{"compound": "ordered K0.5Na1.5O", "space_group": "P-4m2", "method": "r²SCAN+D4", "harmonic average of the effective mass of holes over crystal directions [m_0]": 4.337}
{"compound": "aluminium niobate", "space_group": "P2/c", "method": "r2SCAN", "remark": "doubtful", "harmonic average of the effective mass of holes over crystal directions [m_0]": 2.018}
{"compound": "Ba2LuO3Cl", "space_group": "P4/nmm", "method": "PBEsol", "harmonic average of the effective mass of holes over crystal directions [m_0]": 1.431, "Hill shear modulus [GPa]": 36.40, "Young's modulus (Voigt–Reuss–Hill average) [GPa]": 93.55, "elastic tensor component C11 [GPa]": 136.9, "elastic tensor component C12 [GPa]": 60.51}
{"compound": "Cu2GaAlSeS3", "space_group": "P1", "method": "r2SCAN", "harmonic average of the effective mass of holes over crystal directions [m_0]": 0.554}
{"compound": "Rb2TeBr4", "space_group": "I4/mmm", "method": "HLE17", "remark": "doubtful", "harmonic average of the effective mass of holes over crystal directions [m_0]": 9.209}
{"compound": "barium gallate", "space_group": "P6_322", "method": "HSE06", "remark": "doubtful", "harmonic average of the effective mass of holes over crystal directions [m_0]": 0.954}
{"compound": "Mg2HgZnTe3S", "space_group": "Cm", "method": "r2SCAN", "harmonic average of the effective mass of holes over crystal directions [m_0]": 0.391, "highest zone-center phonon frequency of the computed cell [cm^-1]": 329.3, "ΔE_mix vs. I-42m Mg2HgZnS4 and I-42m Mg2HgZnTe4 [meV per atom]": 19.21}
{"compound": "ScAl4N5", "space_group": "I-4m2", "method": "r²SCAN+rVV10", "remark": "doubtful", "harmonic average of the effective mass of holes over crystal directions [m_0]": 1.304}
{"compound": "Bi3SbO2S4", "space_group": "Cm", "method": "PBEsol", "harmonic average of the effective mass of holes over crystal directions [m_0]": 0.518, "Hill shear modulus [GPa]": 23.61, "Young's modulus (Voigt–Reuss–Hill average) [GPa]": 61.14, "νH": 0.295, "longitudinal acoustic velocity (polycrystalline average) [km/s]": 3.418}
{"compound": "Rb2LiIrBr6", "space_group": "P-3m1", "method": "r2SCAN", "remark": "doubtful", "harmonic average of the effective mass of holes over crystal directions [m_0]": 2.163}
{"compound": "Ag3AuTe2", "space_group": "R32", "method": "r2SCAN", "harmonic average of the effective mass of holes over crystal directions [m_0]": 0.794}
{"compound": "LaPbO2Br", "space_group": "I4mm", "method": "r2SCAN", "harmonic average of the effective mass of holes over crystal directions [m_0]": 2.475}
{"compound": "Fr3OI", "space_group": "P6_3/mmc", "method": "PBEsol", "remark": "doubtful", "harmonic average of the effective mass of holes over crystal directions [m_0]": 1.673}
{"compound": "MgZn2Cd4O7", "space_group": "Imm2", "method": "r²SCAN+D4", "harmonic average of the effective mass of holes over crystal directions [m_0]": 0.414}
{"compound": "Cs2POF5", "space_group": "I4mm", "method": "PBEsol", "remark": "doubtful", "harmonic average of the effective mass of holes over crystal directions [m_0]": 3.303}
{"compound": "BaLu2O4", "space_group": "Fd-3m", "method": "r²SCAN+D3(BJ)-ATM", "harmonic average of the effective mass of holes over crystal directions [m_0]": 1.437}
{"compound": "KHCl2", "space_group": "C2/c", "method": "r²SCAN+D3(BJ)-ATM", "harmonic average of the effective mass of holes over crystal directions [m_0]": 1.992}
{"compound": "AgKH2", "space_group": "R3m", "method": "r²SCAN+D4", "harmonic average of the effective mass of holes over crystal directions [m_0]": 0.929}
{"compound": "InAlS3", "space_group": "R32", "method": "PBEsol", "harmonic average of the effective mass of holes over crystal directions [m_0]": 0.653, "Hill shear modulus [GPa]": 36.38, "Young's modulus (Voigt–Reuss–Hill average) [GPa]": 96.34, "elastic tensor component C11 [GPa]": 149.9, "elastic tensor component C12 [GPa]": 76.79}
{"compound": "LaYTl2Te4", "space_group": "P2/m", "method": "vdW-DF-cx", "harmonic average of the effective mass of holes over crystal directions [m_0]": 0.250}
{"compound": "KGaC2O6", "space_group": "R-3", "method": "PBEsol", "remark": "doubtful", "harmonic average of the effective mass of holes over crystal directions [m_0]": 4.101}
{"compound": "Ca4PBiBrCl", "space_group": "P2/m", "method": "PBEsol", "harmonic average of the effective mass of holes over crystal directions [m_0]": 0.347, "Hill shear modulus [GPa]": 16.00, "Young's modulus (Voigt–Reuss–Hill average) [GPa]": 40.99, "highest zone-center phonon frequency of the computed cell [cm^-1]": 254.8, "νH": 0.281, "longitudinal acoustic velocity (polycrystalline average) [km/s]": 3.729}
{"compound": "BaSr2CaSe2S2", "space_group": "P2/m", "method": "AM05", "harmonic average of the effective mass of holes over crystal directions [m_0]": 0.453, "ΔE_mix vs. P2/m BaSr2CaSe4 and P2/m BaSr2CaS4 [meV per atom]": 22.61}
{"compound": "NaMgSb", "space_group": "F-43m", "method": "LDA", "harmonic average of the effective mass of holes over crystal directions [m_0]": 0.233, "Hill shear modulus [GPa]": 22.85, "Young's modulus (Voigt–Reuss–Hill average) [GPa]": 56.90, "elastic tensor component C11 [GPa]": 66.51, "elastic tensor component C12 [GPa]": 22.55}
{"compound": "TeAsF", "space_group": "P3m1", "method": "r²SCAN+D3(BJ)", "harmonic average of the effective mass of holes over crystal directions [m_0]": 0.544}
{"compound": "PbCd3Se4", "space_group": "Cm", "method": "PBEsol", "harmonic average of the effective mass of holes over crystal directions [m_0]": 0.604, "Hill shear modulus [GPa]": 10.34, "Young's modulus (Voigt–Reuss–Hill average) [GPa]": 28.17, "νH": 0.362, "longitudinal acoustic velocity (polycrystalline average) [km/s]": 2.753}
{"compound": "ordered Cd0.2Zn0.8O", "space_group": "C2/m", "method": "r2SCAN", "remark": "doubtful", "harmonic average of the effective mass of holes over crystal directions [m_0]": 0.808}
{"compound": "RbKNa2SeS", "space_group": "Imm2", "method": "optB88-vdW", "remark": "doubtful", "harmonic average of the effective mass of holes over crystal directions [m_0]": 1.349}
{"compound": "InAlTeS2", "space_group": "Cm", "method": "r²SCAN+rVV10", "remark": "doubtful", "harmonic average of the effective mass of holes over crystal directions [m_0]": 2.596}
{"compound": "ordered Mg0.2Zn0.8O", "space_group": "I4/m", "method": "N12", "harmonic average of the effective mass of holes over crystal directions [m_0]": 0.999}
{"compound": "Ga2PbBr6", "space_group": "R3", "method": "rVV10", "harmonic average of the effective mass of holes over crystal directions [m_0]": 1.132, "Hill shear modulus [GPa]": 5.85, "Young's modulus (Voigt–Reuss–Hill average) [GPa]": 15.22, "elastic tensor component C11 [GPa]": 23.82, "elastic tensor component C12 [GPa]": 8.87}
{"compound": "Pb5GeTe6", "space_group": "C2/m", "method": "r2SCAN", "remark": "doubtful", "harmonic average of the effective mass of holes over crystal directions [m_0]": 0.115}